Calculated properties

| crystal | space group | theory | remark | result |
|---|---|---|---|---|
| Zr<sub>4</sub>HfN<sub>4</sub> | I4/m, No. 87 | DFT-r2SCAN | - | share of the positive part of the expansion at 300 K that modes with a negative Grüneisen parameter cancel, by r2SCAN 0.00 %; mean linear thermal expansion at 300 K in the full quasi-harmonic approximation by r2SCAN 6.4 10⁻⁶/K; thermal pressure coefficient from 300 to 1000 K by r2SCAN 4.77 MPa/K |
| SnF<sub>2</sub> | P4<sub>1</sub>2<sub>1</sub>2, No. 92 | Boltzmann equation in r²SCAN | relaxed again into space group P2_12_12_1, with a volume 10% smaller than its try's | mean width of the phonons, as a share of their frequency, at 300 K by the Boltzmann equation in r2SCAN 16.90 % |